We ran MACE-MPA-0+D3(BJ) (machine-learned potential) on CuAgSe4O10 (P-1) and found that its E_f is -0.84 eV per atom. We ran rSCAN on Pb2SnZnSe4 (No. 6) (remark: doubtful: it includes the strain energy of another functional's geometry) and found that its E_f is -0.54 eV per atom. When YRuPdSi2 (No. 119) is calculated with GGA-PBEsol, the E_f is -0.97 eV per atom. When Ca2SnSe2S2 (No. 55) is calculated with HSE, the E_f is -1.47 eV per atom. When Sc4InAl (P-6m2) is calculated with rev-vdW-DF2 (remark: doubtful: it includes the strain energy of another functional's geometry), the E_f is -0.37 eV per atom. We ran r²SCAN on SiGe9 (R3m) and found that its E_f is 0.00 eV per atom. We ran GGA-PBEsol on AgCuNi2O4 (No. 187) and found that its E_f is -0.68 eV per atom. When RbSnInBr4Cl2 (No. 5) is calculated with vdW-DF-cx, the E_f is -1.42 eV per atom.